{"formula": "Pd(100)|MgO|NiO|MgO at −0.2% strain", "xc": "r2SCAN", "workfunction [eV]": 3.24, "ordering energy E_ord [meV]": 82.8, "film force per width F/w [N/m]": -19.0, "interface separation work (W_sep) [J/m²]": 1.02}
{"formula": "Mo(100)|CaO|MgO|MnO at −1% strain", "xc": "PBE+U", "workfunction [eV]": 2.61, "ordering energy E_ord [meV]": 20.8, "film force per width F/w [N/m]": -7.07, "interface separation work (W_sep) [J/m²]": 1.51}
{"formula": "Ag(100)|NiO|NiO|NiO at +0.2% strain", "xc": "r2SCAN", "workfunction [eV]": 3.81, "ordering energy E_ord [meV]": 131, "film force per width F/w [N/m]": 5.90, "interface separation work (W_sep) [J/m²]": 0.979}